amorphous form of InGaZnO$_4$, O atom (bonded to 1 In, 2 Ga and 1 Zn; 3.21 Å from the defect) at interstitial H (charge -1; as H on metal; nearest metals Ga at 1.7 Å, Zn at 1.7 Å, Zn at 2.8 Å, Ga at 3.1 Å and Zn at 3.2 Å); r2SCAN (remark: such values missed their lab check; a learned potential made the glass; usually not the lowest form at this charge); quadrupole coupling C_Q of ¹⁷O: -2.38 MHz; field-gradient asymmetry η: 0.61